Computed values

r2SCAN run on Ca4Pd2Au3 [P-3m1] finished: absorptive part of the interband relative permittivity at 0.5 eV = 90, absorptive part of the interband relative permittivity at 0.75 eV = 41, absorptive part of the interband relative permittivity at 1 eV = 32, absorptive part of the interband relative permittivity at 1.25 eV = 26, absorptive part of the interband relative permittivity at 1.5 eV = 26, absorptive part of the interband relative permittivity at 2 eV = 11
r2SCAN run on monoclinic Hf2AuAl2 [C2/m] finished: absorptive part of the interband relative permittivity at 0.5 eV = 69, absorptive part of the interband relative permittivity at 0.75 eV = 45, absorptive part of the interband relative permittivity at 1 eV = 34, absorptive part of the interband relative permittivity at 1.25 eV = 30, absorptive part of the interband relative permittivity at 1.5 eV = 24, absorptive part of the interband relative permittivity at 2 eV = 19
r2SCAN+rVV10 run on orthorhombic Ca3YSb2 [Immm] finished: absorptive part of the interband relative permittivity at 3 eV = 13, absorptive part of the interband relative permittivity at 5 eV = 7.5
r2SCAN run on trigonal Mg7In2 [P-31m] finished: absorptive part of the interband relative permittivity at 0.5 eV = 178, absorptive part of the interband relative permittivity at 0.75 eV = 84, absorptive part of the interband relative permittivity at 1 eV = 49, absorptive part of the interband relative permittivity at 1.25 eV = 36, absorptive part of the interband relative permittivity at 1.5 eV = 27, absorptive part of the interband relative permittivity at 2 eV = 13
r2SCAN run on monoclinic Sr2AgIn6 [C2/m] finished: absorptive part of the interband relative permittivity at 0.5 eV = 77, absorptive part of the interband relative permittivity at 0.75 eV = 57, absorptive part of the interband relative permittivity at 1 eV = 40, absorptive part of the interband relative permittivity at 1.25 eV = 35, absorptive part of the interband relative permittivity at 1.5 eV = 31, absorptive part of the interband relative permittivity at 2 eV = 19
r2SCAN run on FrKN4 [I41/amd] finished: absorptive part of the interband relative permittivity at 0.5 eV = 15, absorptive part of the interband relative permittivity at 0.75 eV = 6.4, absorptive part of the interband relative permittivity at 1 eV = 2.1, absorptive part of the interband relative permittivity at 1.25 eV = 0.31, absorptive part of the interband relative permittivity at 1.5 eV = 0.05, absorptive part of the interband relative permittivity at 2 eV = 0.02
r2SCAN run on hexagonal YRh6P4 [P-6] finished: absorptive part of the interband relative permittivity at 3 eV = 14, absorptive part of the interband relative permittivity at 5 eV = 10
r2SCAN+rVV10 run on monoclinic TlCePdSe3 [P2_1/m] finished: absorptive part of the interband relative permittivity at 0.5 eV = 5.2, absorptive part of the interband relative permittivity at 0.75 eV = 7.1, absorptive part of the interband relative permittivity at 1 eV = 6.5, absorptive part of the interband relative permittivity at 1.25 eV = 6.7, absorptive part of the interband relative permittivity at 1.5 eV = 7.5, absorptive part of the interband relative permittivity at 2 eV = 7.4
r2SCAN run on tetragonal Sr2Pd4SnAs3 [P-4m2] finished: absorptive part of the interband relative permittivity at 3 eV = 4.6, absorptive part of the interband relative permittivity at 5 eV = 6.8
r2SCAN run on tetragonal AgAu4 [I4/m] finished: absorptive part of the interband relative permittivity at 3 eV = 7.0, absorptive part of the interband relative permittivity at 5 eV = 4.4
r2SCAN run on hexagonal PrPtSn [P-62m] finished: absorptive part of the interband relative permittivity at 3 eV = 20, absorptive part of the interband relative permittivity at 5 eV = 9.0
r2SCAN run on Ca5PdPt4 [P4/mmm] finished: absorptive part of the interband relative permittivity at 3 eV = 4.8, absorptive part of the interband relative permittivity at 5 eV = 3.8
r2SCAN run on Sr4Pd2Ga3 [C2/m] finished: absorptive part of the interband relative permittivity at 3 eV = 5.2, absorptive part of the interband relative permittivity at 5 eV = 3.9
r2SCAN run on orthorhombic CoPd2S4 [Imma] finished: absorptive part of the interband relative permittivity at 0.5 eV = 22, absorptive part of the interband relative permittivity at 0.75 eV = 15, absorptive part of the interband relative permittivity at 1 eV = 23, absorptive part of the interband relative permittivity at 1.25 eV = 27, absorptive part of the interband relative permittivity at 1.5 eV = 23, absorptive part of the interband relative permittivity at 2 eV = 18
r2SCAN run on Sc6Si2TeSe3 [C2/m] finished: absorptive part of the interband relative permittivity at 0.5 eV = 6.2, absorptive part of the interband relative permittivity at 0.75 eV = 12, absorptive part of the interband relative permittivity at 1 eV = 10, absorptive part of the interband relative permittivity at 1.25 eV = 12, absorptive part of the interband relative permittivity at 1.5 eV = 13, absorptive part of the interband relative permittivity at 2 eV = 11
r2SCAN run on rhombohedral MgPt2In4 [R-3m] finished: absorptive part of the interband relative permittivity at 3 eV = 11, absorptive part of the interband relative permittivity at 5 eV = 4.9
r2SCAN run on Cu5Al [P-62m] finished: absorptive part of the interband relative permittivity at 0.5 eV = 25, absorptive part of the interband relative permittivity at 0.75 eV = 17, absorptive part of the interband relative permittivity at 1 eV = 27, absorptive part of the interband relative permittivity at 1.25 eV = 31, absorptive part of the interband relative permittivity at 1.5 eV = 26, absorptive part of the interband relative permittivity at 2 eV = 7.9
r2SCAN run on hexagonal Sc3PtAl3Si2 [P-62m] finished: absorptive part of the interband relative permittivity at 0.5 eV = 24, absorptive part of the interband relative permittivity at 0.75 eV = 15, absorptive part of the interband relative permittivity at 1 eV = 18, absorptive part of the interband relative permittivity at 1.25 eV = 23, absorptive part of the interband relative permittivity at 1.5 eV = 20, absorptive part of the interband relative permittivity at 2 eV = 21
r2SCAN run on orthorhombic Mg6Ni2In [Immm] finished: absorptive part of the interband relative permittivity at 0.5 eV = 107, absorptive part of the interband relative permittivity at 0.75 eV = 65, absorptive part of the interband relative permittivity at 1 eV = 38, absorptive part of the interband relative permittivity at 1.25 eV = 32, absorptive part of the interband relative permittivity at 1.5 eV = 29, absorptive part of the interband relative permittivity at 2 eV = 23
r2SCAN run on tetragonal Ca2Ir3ZnGe4 [P-4m2] finished: absorptive part of the interband relative permittivity at 0.5 eV = 68, absorptive part of the interband relative permittivity at 0.75 eV = 64, absorptive part of the interband relative permittivity at 1 eV = 43, absorptive part of the interband relative permittivity at 1.25 eV = 32, absorptive part of the interband relative permittivity at 1.5 eV = 23, absorptive part of the interband relative permittivity at 2 eV = 8.7
r2SCAN run on cubic YMgAgIn [F-43m] finished: absorptive part of the interband relative permittivity at 0.5 eV = 12, absorptive part of the interband relative permittivity at 0.75 eV = 13, absorptive part of the interband relative permittivity at 1 eV = 22, absorptive part of the interband relative permittivity at 1.25 eV = 29, absorptive part of the interband relative permittivity at 1.5 eV = 21, absorptive part of the interband relative permittivity at 2 eV = 15
r2SCAN run on tetragonal Ca2ScRh7As3 [I-4m2] finished: absorptive part of the interband relative permittivity at 0.5 eV = 83, absorptive part of the interband relative permittivity at 0.75 eV = 50, absorptive part of the interband relative permittivity at 1 eV = 35, absorptive part of the interband relative permittivity at 1.25 eV = 31, absorptive part of the interband relative permittivity at 1.5 eV = 29, absorptive part of the interband relative permittivity at 2 eV = 17
r2SCAN run on tetragonal ZrRhAu2 [I4/mmm] finished: absorptive part of the interband relative permittivity at 0.5 eV = 5.5, absorptive part of the interband relative permittivity at 0.75 eV = 5.7, absorptive part of the interband relative permittivity at 1 eV = 8.3, absorptive part of the interband relative permittivity at 1.25 eV = 10, absorptive part of the interband relative permittivity at 1.5 eV = 12, absorptive part of the interband relative permittivity at 2 eV = 26
r2SCAN+rVV10 run on monoclinic Ba2SnBr [C2/m] finished: absorptive part of the interband relative permittivity at 0.5 eV = 10, absorptive part of the interband relative permittivity at 0.75 eV = 7.7, absorptive part of the interband relative permittivity at 1 eV = 7.9, absorptive part of the interband relative permittivity at 1.25 eV = 9.3, absorptive part of the interband relative permittivity at 1.5 eV = 8.8, absorptive part of the interband relative permittivity at 2 eV = 8.8
r2SCAN run on monoclinic NiTi2S4 [Cm] finished: absorptive part of the interband relative permittivity at 0.5 eV = 20, absorptive part of the interband relative permittivity at 0.75 eV = 22, absorptive part of the interband relative permittivity at 1 eV = 22, absorptive part of the interband relative permittivity at 1.25 eV = 17, absorptive part of the interband relative permittivity at 1.5 eV = 14, absorptive part of the interband relative permittivity at 2 eV = 13
r2SCAN run on tetragonal Ba2In [I4/mmm] finished: absorptive part of the interband relative permittivity at 0.5 eV = 54, absorptive part of the interband relative permittivity at 0.75 eV = 37, absorptive part of the interband relative permittivity at 1 eV = 24, absorptive part of the interband relative permittivity at 1.25 eV = 20, absorptive part of the interband relative permittivity at 1.5 eV = 13, absorptive part of the interband relative permittivity at 2 eV = 9.6
r2SCAN+rVV10 run on orthorhombic Ba2HfAs3 [Cmcm] finished: absorptive part of the interband relative permittivity at 0.5 eV = 1.4, absorptive part of the interband relative permittivity at 0.75 eV = 0.56, absorptive part of the interband relative permittivity at 1 eV = 1.3, absorptive part of the interband relative permittivity at 1.25 eV = 5.9, absorptive part of the interband relative permittivity at 1.5 eV = 4.6, absorptive part of the interband relative permittivity at 2 eV = 6.5
r2SCAN run on orthorhombic MgZn6Ga6 [Immm] finished: absorptive part of the interband relative permittivity at 0.5 eV = 203, absorptive part of the interband relative permittivity at 0.75 eV = 184, absorptive part of the interband relative permittivity at 1 eV = 122, absorptive part of the interband relative permittivity at 1.25 eV = 78, absorptive part of the interband relative permittivity at 1.5 eV = 57, absorptive part of the interband relative permittivity at 2 eV = 29
r2SCAN run on orthorhombic TaW3Mo4 [Immm] finished: absorptive part of the interband relative permittivity at 3 eV = 22, absorptive part of the interband relative permittivity at 5 eV = 23
r2SCAN run on HoOs2Si2 [I4/mmm] finished: absorptive part of the interband relative permittivity at 0.5 eV = 46, absorptive part of the interband relative permittivity at 0.75 eV = 33, absorptive part of the interband relative permittivity at 1 eV = 24, absorptive part of the interband relative permittivity at 1.25 eV = 18, absorptive part of the interband relative permittivity at 1.5 eV = 12, absorptive part of the interband relative permittivity at 2 eV = 7.1
r2SCAN run on Mg2NiCu [Fm-3m] finished: absorptive part of the interband relative permittivity at 0.5 eV = 57, absorptive part of the interband relative permittivity at 0.75 eV = 26, absorptive part of the interband relative permittivity at 1 eV = 10, absorptive part of the interband relative permittivity at 1.25 eV = 9.6, absorptive part of the interband relative permittivity at 1.5 eV = 11, absorptive part of the interband relative permittivity at 2 eV = 20
r2SCAN run on monoclinic La2IrPt [P2_1/m] finished: absorptive part of the interband relative permittivity at 0.5 eV = 19, absorptive part of the interband relative permittivity at 0.75 eV = 12, absorptive part of the interband relative permittivity at 1 eV = 11, absorptive part of the interband relative permittivity at 1.25 eV = 14, absorptive part of the interband relative permittivity at 1.5 eV = 20, absorptive part of the interband relative permittivity at 2 eV = 25